r2SCAN with semicore states run on In-Ga-Zn oxide (amorphous, 1:3:6 metal atomic ratio), Zn atom (bonded to 4 O at 1.98 to 2.08 Å), defect-free, quenched sample 3 (remark: such values missed their lab check; a learned potential made the glass) finished: ⁶⁷Zn quadrupole coupling constant (C_Q) = -19.5 MHz